crystal	case	method	remark	contribution of the assigned motion to the band [%]
amorphous SiO2 surface carrying 4.1 × 10¹⁴ OH/cm²	band of the bend of OH bonded to Si (mixed with the Si-O stretch of OH bonded to Si; one mode per cell) at the reacting site after the step O-H* + O-SiCl3* → (O)2SiCl2* + HCl (earlier: SiCl4 binds at O-H and loses Cl as HCl), slab model with a cell area of 1.5 nm²	r2SCAN+rVV10	one small patch, and a learned potential made the glass; the product may have lower forms	50